Computed values

r²SCAN+rVV10 run on Ba(OH)I (space group No. 62) finished: magnetic moment = 0.00 μB per atom
r2SCAN meta-GGA run on rock-salt SrS (space group Fm-3m) finished: magnetic moment = 0.00 μB per atom
r2SCAN meta-GGA run on Zr2SnH3 (space group P4/nmm) finished: magnetic moment = 0.00 μB per atom
r²SCAN+rVV10 run on KSO3Cl (space group No. 11) finished: magnetic moment = 0.00 μB per atom
r2SCAN meta-GGA run on CaTeO4 (space group No. 13) finished: magnetic moment = 0.00 μB per atom
vdW-DF3-opt2 run on α-TiNI finished: magnetic moment = 0.00 μB per atom
r²SCAN+rVV10 run on K2MgTe2 (space group No. 72) finished: magnetic moment = 0.00 μB per atom
HSE06 hybrid DFT run on trigonal Y2O2S finished: magnetic moment = 0.00 μB per atom
r2SCAN meta-GGA run on KVO3·H2O (space group No. 4) finished: magnetic moment = 0.00 μB per atom
r2SCAN meta-GGA run on Ti4N5 (space group No. 2) finished: magnetic moment = 0.00 μB per atom
r²SCAN+rVV10 run on Cs4AuH3 (space group Im-3m) finished: magnetic moment = 0.00 μB per atom
r2SCAN meta-GGA run on Cs2TiF6 (space group No. 164) finished: magnetic moment = 0.00 μB per atom
r2SCAN meta-GGA run on GdNi2Ge2 (space group No. 139) finished: magnetic moment = 0.00 μB per atom
optB86b-vdW run on Sc2CBr2 (space group No. 166) finished: magnetic moment = 0.00 μB per atom
r2SCAN meta-GGA run on Ca3N2 (space group R-3c) finished: magnetic moment = 0.00 μB per atom
r2SCAN meta-GGA run on Na4Sn2Si3O12 (space group No. 167) finished: magnetic moment = 0.00 μB per atom
r²SCAN+rVV10 run on Tl2WO4 (space group No. 164) finished: magnetic moment = 0.00 μB per atom
r2SCAN meta-GGA run on MnAlSi (space group No. 43) finished: magnetic moment = 0.00 μB per atom
r2SCAN meta-GGA run on Cs2CaCl4 (space group No. 139) finished: magnetic moment = 0.00 μB per atom
r²SCAN+rVV10 run on vacancy-ordered double perovskite Rb2PtI6 finished: magnetic moment = 0.00 μB per atom
GGA-PBE run on CaCu5-type ThIr5 finished: magnetic moment = 0.00 μB per atom
r2SCAN meta-GGA run on KTh2PaAs4 (space group No. 166) (remark: the magnetic order is undecided) finished: magnetic moment = 0.00 μB per atom
r²SCAN+rVV10 run on Pd3HgH (space group Pm-3m) finished: magnetic moment = 0.00 μB per atom
r2SCAN meta-GGA run on Li2SO4·H2O (space group P21) finished: magnetic moment = 0.00 μB per atom
r2SCAN meta-GGA run on Mo5Sn (space group No. 129) finished: magnetic moment = 0.00 μB per atom
r2SCAN meta-GGA run on VO(PO4) (space group No. 129) finished: magnetic moment = 0.00 μB per atom
HSE06 hybrid DFT run on NpO2 (space group Fm-3m) finished: magnetic moment = 1.00 μB per atom
r²SCAN+rVV10 run on CaCuP (space group P63/mmc) finished: magnetic moment = 0.00 μB per atom
r2SCAN meta-GGA run on CaAl2Se4 (space group Cccm) finished: magnetic moment = 0.00 μB per atom
r2SCAN meta-GGA run on K2Zn2BeO4 (space group No. 9) finished: magnetic moment = 0.00 μB per atom
r2SCAN meta-GGA run on Ba2Rh3Ir (space group No. 166) finished: magnetic moment = 0.17 μB per atom
r²SCAN+rVV10 run on BaSr3CaPt5 (space group Cmcm) finished: magnetic moment = 0.00 μB per atom